HfTiP (P31m, No. 157), substitutional Zr impurity at the Hf site, substitution level 1/9 by HSE06 hybrid DFT => electronic DOS in a window of about ±0.4 eV centered on the Fermi energy 0.605 states/eV per atom
Yb4Rh7Sb6 (Im-3m, No. 229) by HSEsol => electronic DOS in a window of about ±0.4 eV centered on the Fermi energy 0.486 states/eV per atom
Ni4AgAl5 (P4/mmm, No. 123), neutral Ag vacancy defect, cell size N_atoms = 40 by HSE12s => electronic DOS in a window of about ±0.4 eV centered on the Fermi energy 0.256 states/eV per atom
Ni2Cu7 (P-62m, No. 189) by HSE06 hybrid DFT => electronic DOS in a window of about ±0.4 eV centered on the Fermi energy 0.340 states/eV per atom
GeSiC3 (Cm, No. 8), neutral Ge vacancy defect (site 1 of 2), cell size N_atoms = 50 by DFT-LDA => electronic DOS in a window of about ±0.4 eV centered on the Fermi energy 0.124 states/eV per atom
L12 TaRh3, substitutional Pb impurity at the Ta site, substitution level 1/8 by DFT-LDA => electronic DOS in a window of about ±0.4 eV centered on the Fermi energy 0.685 states/eV per atom
RhCo (P3m1, No. 156), substitutional Ag impurity at the Rh site (site 5 of 7), dopant: Ag, 14.3% by v2-sregTM => electronic DOS in a window of about ±0.4 eV centered on the Fermi energy 1.155 states/eV per atom, spin polarization near the Fermi level -27.03 %, total magnetic moment per cell 14.76 μ_B, maximum site-projected spin moment 1.995 μ_B
VSiGe (P3212, No. 153) by AM05 => electronic DOS in a window of about ±0.4 eV centered on the Fermi energy 0.492 states/eV per atom
A15 Cr3Si, substitutional Na impurity at the Cr site, substitution level 1/24 by r2SCAN meta-GGA (remark: doubtful) => electronic DOS in a window of about ±0.4 eV centered on the Fermi energy 0.647 states/eV per atom, spin polarization near the Fermi level 3.88 %, total magnetic moment per cell 1.078 μ_B, maximum site-projected spin moment 1.736 μ_B
Yb2Sb4O8BrCl (I4/mmm, No. 139) by r2SCAN meta-GGA => electronic DOS in a window of about ±0.4 eV centered on the Fermi energy 0.281 states/eV per atom, alloy formation enthalpy from the P4/mmm parent compounds YbSb2O4Br and YbSb2O4Cl -1.267 meV atom⁻¹
rutile VO2 (P42/mnm, No. 136), substitutional W impurity at the vanadium site, dopant: W, 12.5% by DFT (PBEsol) => electronic DOS in a window of about ±0.4 eV centered on the Fermi energy 0.496 states/eV per atom, spin polarization near the Fermi level 66.60 %, total magnetic moment per cell 8.865 μ_B, maximum site-projected spin moment 1.258 μ_B
Sr3Fe2CoO9 (P-3m1, No. 164), substitutional Ca impurity at the Sr site (site 2 of 2), substitution level 1/9 by DFT (PBEsol) => electronic DOS in a window of about ±0.4 eV centered on the Fermi energy 0.317 states/eV per atom, spin polarization near the Fermi level -52.75 %, total magnetic moment per cell 27.49 μ_B, maximum site-projected spin moment 2.521 μ_B
FeNi4Zn3 (P4/mmm, No. 123), substitutional Pt impurity at the Ni site (next to 4 Ni and 8 Zn), dopant: Pt, 25% by HSE06 hybrid DFT => electronic DOS in a window of about ±0.4 eV centered on the Fermi energy 0.235 states/eV per atom, spin polarization near the Fermi level -9.34 %, total magnetic moment per cell 4.4 μ_B, maximum site-projected spin moment 3.458 μ_B
Hf6PdSb (Pm-3) by r²SCAN-L => electronic DOS in a window of about ±0.4 eV centered on the Fermi energy 0.953 states/eV per atom
TiS (P-6m2, No. 187), substitutional W impurity at the Ti site, substitution level 1/18 by GFN1-xTB (tight binding) (remark: doubtful: it relaxed to a cell whose proportions differ from the given one's by over 8%) => electronic DOS in a window of about ±0.4 eV centered on the Fermi energy 2.595 states/eV per atom
ScPt9Sn2 (P4/mmm, No. 123), substitutional Ge impurity at the Sn site, substitution level 1/4 by DFT (PBEsol) => electronic DOS in a window of about ±0.4 eV centered on the Fermi energy 0.452 states/eV per atom
Sc4Au3Sn (R-3m, No. 166), substitutional Al impurity at the Sn site, substitution level 1/4 by optB88-vdW => electronic DOS in a window of about ±0.4 eV centered on the Fermi energy 0.859 states/eV per atom
Pd3Te4 (I41/amd, No. 141), substitutional Cu impurity at the Pd site (4-fold site), substitution level 1/12 by r2SCAN meta-GGA => electronic DOS in a window of about ±0.4 eV centered on the Fermi energy 0.536 states/eV per atom
CuAl2O4 (Fd-3m, No. 227), substitutional Cl impurity at the O site, substitution level 1/16 by r2SCAN meta-GGA => electronic DOS in a window of about ±0.4 eV centered on the Fermi energy 0.232 states/eV per atom, spin polarization near the Fermi level -91.11 %, total magnetic moment per cell 3 μ_B, maximum site-projected spin moment 0.651 μ_B
Au4Ag7Sb (C2/m, No. 12) by MS1 => electronic DOS in a window of about ±0.4 eV centered on the Fermi energy 0.261 states/eV per atom
CoSi (P21/c, No. 14), substitutional Ir impurity at the Co site, substitution level 1/16 by BEEF-vdW => electronic DOS in a window of about ±0.4 eV centered on the Fermi energy 0.247 states/eV per atom
TiPt8 (I4/mmm, No. 139), substitutional Lu impurity at the Pt site (next to 10 Pt and 2 Ti), substitution level 1/24 by HISS => electronic DOS in a window of about ±0.4 eV centered on the Fermi energy 0.535 states/eV per atom
LaIrO4 (P21/c) by HSE06 hybrid DFT => electronic DOS in a window of about ±0.4 eV centered on the Fermi energy 0.378 states/eV per atom
WMoSn (I4/mmm), Nb substituting for Mo, 1 in 10 by HSE06 hybrid DFT => electronic DOS in a window of about ±0.4 eV centered on the Fermi energy 0.246 states/eV per atom